DFT results

## CuHFCl [R3m], sheet, 4 layers
PBE+D3 results
remark: doubtful
WF: 8.93 eV

## rutile vanadium dioxide [P4₂/mnm], (100) surface plane, 6.8 Å thick film
DFT (PBE) results
magnetization M: 0.33 Bohr magnetons per atom

## ordered Mo₀.₅W₀.₅N [P3m1], substitutional sulfur on the nitrogen site (SN) (site 2 of 4), substituted fraction x = 1/16
DFT (PBE) results
cell length a: 2.886 angstrom
cell parameter along the c axis: 11.61 angstrom
average distance from the dopant site to its 6 nearest neighbors: 2.321 angstrom
change in average atomic volume: 2.835 %

## Hf2ZrTiN4 [Pmmm]
DFT (PBEsol) results
E_f: -1.95 eV per atom

## In2TeS, sheet
DFT (PBE) results
VBM depth below vacuum: 5.27 eV

## hexagonal close-packed iridium
r2SCAN meta-GGA results
electronic density of states near the Fermi level (within about 0.4 eV): 1.111 states/eV per atom

## ordered In₀.₇₅Ga₀.₂₅Se₀.₅S₀.₅ [P3m1]
DFT-LDA results
remark: doubtful: it includes the strain energy of another functional's geometry
E_f: -0.56 eV per atom

## In₃Ga₃Se₂Te₄ [Cm], 2D sheet, 2 ML
HSE06@PBE results
calculated electronic band gap: 1.58 eV

## GaBAl₂N₄ [Pm]
DFT (PBE) results
mean high-frequency relative permittivity: 5.006
direction-averaged n(0): 2.237

## Cs2NF [Imm2], (100) surface, 3.7 Å film
r2SCAN meta-GGA results
remark: doubtful: it includes the strain energy of another functional's geometry
γ_surf: 0.09 J/m²

## SiAl₇ [P4/mmm], neutral aluminum vacancy (VAl) (site 1 of 3), supercell size: 32 atoms, chemical potential limit: Si-rich
r2SCAN meta-GGA results
remark: doubtful
ΔEf: 1.04 eV

## LaNdB₈C₄ [I4/mmm]
DFT-LDA results
remark: not the ground state
atomic volume: 9.0 Å3/atom